Simulation summary

| Compound | Symmetry | Method | Shear modulus [GPa] | Young's modulus [GPa] | Poisson ratio | Density [g/cm³] | Hydrostatic bulk modulus [GPa] | Universal anisotropy index |
|---|---|---|---|---|---|---|---|---|
| Mg3Ir2PtIn3 | P-62m | r²SCAN | 44.8 | 119 | 0.33 | 10.4 | 114 | 0.19 |
| TiRhAl5 | P4/mmm | r²SCAN | 73.1 | 183 | 0.25 | 4.24 | 124 | 0.13 |